Simulation summary

bare Mo(110), reacted SiMe3(NMe2) (split into C4H12NSi (on Mo) and CH3 (on Mo)), coverage 0.89 per nm² by r2SCAN on r2SCAN+rVV10 geometries (remark: other products may be lower) => work function of the adsorbate-covered surface 3.48 eV
bare Ir(111), intact adsorbed Zr(NMe2)4, coverage 0.98 per nm² by r2SCAN on r2SCAN+rVV10 geometries => work function of the adsorbate-covered surface 3.90 eV
clean Ru(0001), reacted SiH2I2 (split into Si (on Ru), 2 × H (on Ru) and 2 × I (on Ru)), areal coverage of 0.99 per square nanometer by r2SCAN on r2SCAN+rVV10 geometries (remark: other products may be lower) => work function of the adsorbate-covered surface 4.46 eV
bare RuAl (110) substrate, reacted ClF3 (split into Cl (on Al and Ru), F (on Al and Ru) and 2 × F (on Al)), areal coverage of 1.00 per square nanometer by r2SCAN on r2SCAN+rVV10 geometries (remark: other products may be lower) => work function of the adsorbate-covered surface 5.26 eV